Mg2PdO4 (Imma) was studied in r2SCAN+rVV10, where its crystallographic density Dx equals 4.80 g/cm3, its energy above the lowest-energy combination of other phases equals 18 meV per atom and its atomization energy per atom equals 4.76 eV per atom.